Computed values

Calculations on Co on Al's site in TiAl3 [I4/mmm] (the lowest of the inequivalent sites) with PBEsol on r2SCAN geometries (remark: not checked against measurements) yield a Co impurity formation energy, referenced to bulk Co and bulk Al of 0.89 eV.